First-principles data

| formula | system | functional | remark | result |
|---|---|---|---|---|
| glassy SiO₂ | reaction Si-O + H2S → Si-SH + H-O of one molecule with one Si-O bond, pre-reaction complex at a representative 1.61 Å Si–O bond, attacked Si coordinated by 4 O, leaving O by 2 Si at 158° to that bond | r2SCAN+rVV10 | a learned potential made the glass | distance from the attacked Si to the leaving O 1.60 Å; distance from the attacked Si to the molecule's S 6.50 Å; distance from the molecule's S to the transferred H 1.34 Å; distance from the leaving O to the transferred H 5.74 Å |
| methylated silica glass (SiCOH) with three Si atoms for every two methyl groups (simulation cell Si₂₇C₁₈O₄₅H₅₄) | reaction Si-O + CH3OH → Si-OCH3 + H-O of one molecule with one Si-O bond, pre-reaction complex at a representative 1.62 Å Si–O bond, attacked Si coordinated by 4 O, leaving O by 2 Si at 139° to that bond | r2SCAN+rVV10 | the glass is a bond-switching model | distance from the attacked Si to the leaving O 1.62 Å; distance from the attacked Si to the molecule's O 4.99 Å; distance from the molecule's O to the transferred H 0.97 Å; distance from the leaving O to the transferred H 4.79 Å |